DFT results

With r2SCAN+rVV10 with independent particles and HSE06's gap, where absorption reaches 1 per μm, we obtain for Ag₂NaCsTe₂ (P-6m2, #187) (gap: HSE06, wavelength: 589, thickness: 500) a photon energy at which absorption reaches 1 per μm of 1.31 eV.

With r2SCAN with independent particles and HSE06's gap, where absorption reaches 1 per μm, we obtain for BiO2 (C2/c) (gap: HSE06, wavelength: 589, thickness: 500) (remark: by direct transitions alone, 0.22 eV above the indirect gap) a photon energy at which absorption reaches 1 per μm of 2.32 eV.

With r2SCAN with independent particles and HSE06's gap, where absorption reaches 1 per μm, we obtain for AlMg₂LiF₈ (P312, #149) (gap: HSE06, wavelength: 200, thickness: 500) a photon energy at which absorption reaches 1 per μm of 10.12 eV.

With r2SCAN+U with independent particles and HSE06's gap, where absorption reaches 1 per μm, we obtain for thortveitite-type V₂Mn₂O₇ (gap: HSE06, wavelength: 589, thickness: 500) a photon energy at which absorption reaches 1 per μm of 2.25 eV.

Calculations on goethite (FeO₂H) (gap: HSE06, wavelength: 589, thickness: 500) with r2SCAN with independent particles and HSE06's gap, where absorption reaches 1 per μm yield a photon energy at which absorption reaches 1 per μm of 3.74 eV.

Calculations on monoclinic MnBiO₃ (C2/c, #15) (gap: HSE06, wavelength: 589, thickness: 500) with r2SCAN+U with independent particles and HSE06's gap, where absorption reaches 1 per μm (remark: by direct transitions alone, 0.08 eV above the indirect gap) yield a photon energy at which absorption reaches 1 per μm of 1.72 eV.

Calculations on LiB₃O₅ (Pna2₁, #33) (gap: HSE06, wavelength: 589, thickness: 500) with r2SCAN with independent particles and HSE06's gap, where absorption reaches 1 per μm (remark: 0.85 eV above the gap) yield a photon energy at which absorption reaches 1 per μm of 10.74 eV.

With r2SCAN+rVV10 with independent particles and HSE06's gap, where absorption reaches 1 per μm, we obtain for vacancy-ordered double perovskite HfCs₂Br₆ (gap: HSE06, wavelength: 589, thickness: 500) a photon energy at which absorption reaches 1 per μm of 4.53 eV.